## triclinic CF₅NS₂ (P1̄), (100) in-plane biaxial strain of +1%
rev-vdW-DF2 results
remark: doubtful
hole effective mass mh* harmonically averaged over directions: 6.302 m_0

## tetragonal NiAg₈ (I4/mmm), +4.5% [001]/[100] shear strain
WC results
DOS near EF (about ±0.2 eV): 0.345 states/eV per atom

## rhombohedral Ga₃Al₂P₄Sb (R3m)
DFT-r2SCAN results
hole effective mass mh* harmonically averaged over directions: 0.221 m_0
optical transition energy (median): 4.673 eV

## Bi2In2Sb2S9 (C2/m)
r²SCAN+D3(BJ) results
theoretical density: 5.368 g/cm³
average nearest-neighbor distance ⟨dNN⟩: 2.625 angstrom
lattice constant a: 20.27 angstrom
lattice constant b: 3.867 angstrom
c-axis lattice parameter: 9.535 angstrom
β (conventional cell): 102.5 deg

## cubic C₄H₁₂Br₄FeP (F4̄3m)
HSE06+D3 results
average volume per atom: 15.7 A^3/atom

## 1T-titanium ditelluride (P3̄m1)
PBEsol+DMFT results
largest screened d-shell local moment in the paramagnetic phase: 0.126 μ_B
maximum equal-time d-shell moment: 1.547 μ_B
effective mass enhancement: 1.148

## L12 CrPd₃
DFT-HSE06 results
remark: doubtful: it includes the strain energy of another functional's geometry
enthalpy of formation: -0.23 eV/atom

## Zn4P2ClI (R-3m)
DFT-r2SCAN results
DOS near EF (about ±0.2 eV): 0.149 states/eV per atom

## tetragonal HfTa₂Zn₃ (P4/mmm)
DFT-HSE06 results
DOS near EF (about ±0.2 eV): 0.389 states/eV per atom

## Ba2AuNiSb2 (P-6m2)
GAM results
DOS near EF (about ±0.2 eV): 0.742 states/eV per atom

## orthorhombic MnFeCd (Pnma)
DFT-PBEsol results
incompressibility: 96 GPa

## Sn2Zn3Se2Te3 (Imm2)
DFT-PBEsol results
average volume per atom: 24.1 A^3/atom

## rhombohedral Ti₆AgSe₈ (R3̄)
DFT-r2SCAN results
enthalpy of formation: -1.11 eV/atom

## tetragonal In₂Ga₂PSb₃ (P4̄m2)
r²SCANh results
calculated energy gap: 0.57 eV

## rhombohedral ScCuAl₄Ge₂ (R3̄m), +1.2% [0001]/[112̄0] shear strain
AM05 results
DOS near EF (about ±0.2 eV): 0.195 states/eV per atom

## orthorhombic Pt₃ZnSb₂ (Cmcm)
DFT-PBEsol results
enthalpy of formation: -0.41 eV/atom